Formula  Method  Remark  Result
non-crystalline Al$_{0.56}$Hf$_{0.44}$O$_{0.772}$N$_{0.632}$  r²SCAN+rVV10  a learned potential made the glass; this method failed its lab check; its conductivities tend to be low  Allen-Feldman thermal conductivity at 100 K 0.349 W/m-K; Allen-Feldman thermal conductivity at 150 K 0.522 W/m-K; Allen-Feldman thermal conductivity at 200 K 0.663 W/m-K; Allen-Feldman thermal conductivity at 250 K 0.772 W/m-K; Allen-Feldman thermal conductivity at 400 K 0.960 W/m-K; Allen-Feldman thermal conductivity at 500 K 1.02 W/m-K
non-crystalline Si$_{0.95}$Mg$_{0.05}$O$_{1.593}$N$_{0.238}$  r²SCAN+rVV10  a learned potential made the glass; the cells have voids  dielectric constant (electronic part) 2.42; static relative permittivity 4.73